{"compound": "amorphous InGaZnO4 quenched at 270 K/ps", "system": "In atom (with a share of the trapped electrons; neighbours O at 2.05, 2.13, 2.26 and 2.32 Å; nearest metal In at 2.76 Å; 2.5 Å from the defect) at interstitial H (charge -1; as a hydroxyl; nearest metals In at 2.5 Å, In at 2.5 Å, In at 2.8 Å, Zn at 2.8 Å and In at 3.0 Å)", "method": "HSE06 on r²SCAN geometries", "remark": "such values missed their lab check, which had only other elements; a learned potential made the glass; metals trap two of the electrons, and in HSE06 such forms are almost never as stable as charge +1", "nuclear quadrupole interaction constant C_Q(¹¹⁵In) [MHz]": 286, "asymmetry parameter η of the electric field gradient tensor": 0.83}